Computed values

HSE06 run on zircon-type ZrSiO4, complex formed by substitutional La on the Zr site and substitutional La on the Zr site (remark: the host may rearrange around La_Zr–La_Zr(+2); shallow levels aren't counted) finished: highest charge state in which the defect is stable = 2 e
HSE06 run on rhombohedral LaAlO3 in R-3c, N on O's site next to a vacancy of Al (remark: N_O–v_Al(+5) may not be converged; shallow levels aren't counted) finished: highest charge state in which the defect is stable = 5 e